## amorphous In-Ga oxide (In:Ga = 1:1), Ga atom (bonded to 4 O; 3.32 Å from the defect) at interstitial H (charge -1; as H on metal; nearest metals In at 1.8 Å, In at 2.1 Å, In at 3.1 Å, Ga at 3.3 Å and Ga at 3.3 Å)
r²SCAN results
remark: not checked against measurements; a learned potential made the glass; usually not the lowest form at this charge; includes a lasting rearrangement of the glass; without the cell's charged background, about 0.2 eV higher per unit of positive charge; with the core hole its sign may differ
Ga 1s binding energy shift in the initial-state approximation, relative to the Ga mean in the pristine film: -0.07 eV
Ga 1s binding energy shift without final-state effects, relative to the same atom in the absence of the defect: 0.04 eV

## amorphous In-Ga oxide (In:Ga = 3:1), Ga atom (bonded to 4 O; to 5 O without the defect; 3.92 Å from the defect) at interstitial H (charge -1; as a hydroxyl; nearest metals Ga at 2.4 Å, In at 2.6 Å, In at 2.7 Å, In at 2.8 Å and In at 2.9 Å)
r²SCAN results
remark: not checked against measurements; a learned potential made the glass; metals trap two of the electrons, and in HSE06 such forms are almost never as stable as charge +1; includes a lasting rearrangement of the glass; without the cell's charged background, about 0.2 eV higher per unit of positive charge; with the core hole its sign may differ
Ga 1s binding energy shift in the initial-state approximation, relative to the Ga mean in the pristine film: 0.31 eV
Ga 1s binding energy shift without final-state effects, relative to the same atom in the absence of the defect: 0.16 eV

## amorphous indium gallium zinc oxide with an atomic ratio of In:Ga:Zn = 2:3:1, Ga atom (bonded to 4 O; 3.87 Å from the defect) at an O vacancy holding two H (charge 0; as two H on metals; the missing O was bonded to 1 In and 2 Ga; nearest metals In at 1.9 Å, Ga at 2.0 Å, Ga at 2.5 Å, Ga at 3.2 Å and Ga at 3.6 Å)
r²SCAN results
remark: not checked against measurements; a learned potential made the glass; includes a lasting rearrangement of the glass; with the core hole its sign may differ
Ga 1s binding energy shift in the initial-state approximation, relative to the Ga mean in the pristine film: 0.11 eV
Ga 1s binding energy shift without final-state effects, relative to the same atom in the absence of the defect: 0.11 eV

## amorphous Ga-Zn-O with Ga:Zn = 5:1, Ga atom (bonded to 4 O; 3.97 Å from the defect) at interstitial H (charge -1; as a hydroxyl; nearest metals Ga at 2.4 Å, Ga at 2.5 Å, Zn at 2.8 Å, Ga at 2.9 Å and Ga at 3.0 Å)
r²SCAN results
remark: not checked against measurements; a learned potential made the glass; metals trap two of the electrons; includes a lasting rearrangement of the glass; without the cell's charged background, about 0.2 eV higher per unit of positive charge; with the core hole its sign may differ
Ga 1s binding energy shift in the initial-state approximation, relative to the Ga mean in the pristine film: 0.18 eV
Ga 1s binding energy shift without final-state effects, relative to the same atom in the absence of the defect: -0.21 eV

## amorphous Ga-Zn-O with Ga:Zn = 1:1, Ga atom (bonded to 4 O; to 5 O without the defect; 3.09 Å from the defect) at an O vacancy holding one H (charge +1; as H on metal; the missing O was bonded to 1 Ga and 3 Zn; nearest metals Ga at 1.9 Å, Zn at 2.1 Å, Zn at 2.7 Å, Ga at 2.8 Å and Zn at 3.1 Å)
r²SCAN results
remark: not checked against measurements; a learned potential made the glass; without the cell's charged background, about 0.2 eV higher per unit of positive charge; with the core hole its sign may differ
Ga 1s binding energy shift in the initial-state approximation, relative to the Ga mean in the pristine film: 0.04 eV
Ga 1s binding energy shift without final-state effects, relative to the same atom in the absence of the defect: 0.19 eV

## amorphous indium gallium zinc oxide with an atomic ratio of In:Ga:Zn = 1:3:6, Ga atom (bonded to 4 O; 2.58 Å from the defect) at an O vacancy (charge +2; the missing O was bonded to 1 Ga and 3 Zn; nearest metals Zn at 1.7 Å, Ga at 2.3 Å, Ga at 2.6 Å, Zn at 2.8 Å and Zn at 2.8 Å)
r²SCAN results
remark: not checked against measurements; a learned potential made the glass; includes a lasting rearrangement of the glass; without the cell's charged background, about 0.2 eV higher per unit of positive charge; with the core hole its sign may differ
Ga 1s binding energy shift in the initial-state approximation, relative to the Ga mean in the pristine film: -0.40 eV
Ga 1s binding energy shift without final-state effects, relative to the same atom in the absence of the defect: 0.20 eV

## amorphous Ga-Zn-O with Ga:Zn = 2:1, Ga atom (bonded to 4 O; 3.13 Å from the defect) at interstitial H (charge +1; as a hydroxyl; nearest metals Zn at 2.3 Å, Ga at 2.4 Å, Ga at 2.9 Å, Zn at 3.0 Å and Ga at 3.1 Å)
r²SCAN results
remark: not checked against measurements; a learned potential made the glass; includes a lasting rearrangement of the glass; without the cell's charged background, about 0.2 eV higher per unit of positive charge; with the core hole its sign may differ
Ga 1s binding energy shift in the initial-state approximation, relative to the Ga mean in the pristine film: 0.37 eV
Ga 1s binding energy shift without final-state effects, relative to the same atom in the absence of the defect: 0.04 eV

## amorphous In-Ga-Zn oxide (In:Ga:Zn = 1:2:1), Ga atom (bonded to 5 O; 2.92 Å from the defect) at interstitial H (charge +1; as a hydroxyl; nearest metals Ga at 2.3 Å, In at 2.6 Å, Ga at 2.8 Å, Ga at 2.8 Å and Ga at 2.9 Å)
r²SCAN results
remark: not checked against measurements; a learned potential made the glass; without the cell's charged background, about 0.2 eV higher per unit of positive charge; with the core hole its sign may differ
Ga 1s binding energy shift in the initial-state approximation, relative to the Ga mean in the pristine film: 0.27 eV
Ga 1s binding energy shift without final-state effects, relative to the same atom in the absence of the defect: 0.21 eV